Simulation summary

HfAg2Cs2Te4 (C222, #21) by r2SCAN+rVV10 → VB1–VB2 splitting 0.40 eV
RbC2O2 (C2/m) by r²SCAN → VB1–VB2 splitting 0.49 eV
SrPdP2O8 (C2/c, #15) by r²SCAN → VB1–VB2 splitting 0.12 eV
B5H11 (P21/c, #14) by r2SCAN+rVV10 → VB1–VB2 splitting 0.00 eV